Computed values

InGa2Al2P5 (space group R3m) / PET-OMat-S (machine-learned potential) / G_VRH 43.60 GPa / modulus of elasticity (Hill average) 109.4 GPa / elastic constant C11 137.9 GPa / elastic constant C12 45.04 GPa / elastic constant C13 36.83 GPa / elastic constant C33 154.6 GPa
hcp magnesium / SCAN / frequency of the lowest Γ-point optical mode (negative values denote imaginary frequencies) 129.4 cm-1
ZnCu2Ni (space group P4/mmm), +1.5% [001] uniaxial strain / PBE (remark: without LO-TO splitting) / highest phonon wavenumber at q = 0 (without LO–TO splitting) 244 cm-1
Al5CuNi2Ru2 (space group P2/m), -1.2% [001] uniaxial strain / rev-vdW-DF2 / D(E) averaged from about 0.2 eV below to about 0.2 eV above E_F 0.359 states/eV per atom
Co3Ge2S2 (space group R-3m), -1.2% uniaxial strain along [0001] / PBEsol / net magnetic moment μ 0.08 Bohr magnetons per atom
TiO2 (space group C2/m), on the lattice of ZrO2 / LAK (remark: doubtful: a control may not isolate what it is meant to, or may not be quite as described) / computed band-gap energy 2.76 eV; vs measured: unstrained TiO2 (phase not stated): band gap = 3.15 eV (approximate)
Co2GeSi (space group P21), under biaxial strain of -0.5% in the (001) plane / SevenNet-0 (machine-learned potential) / energy relative to the unstrained structure 0.461 meV/atom / average in-plane normal stress (+ tensile, − compressive) -1.282 GPa
Ru2SrBaO6 (space group P4/mmm) / SevenNet-l3i5 (machine-learned potential) / elastic constant C44 63.05 GPa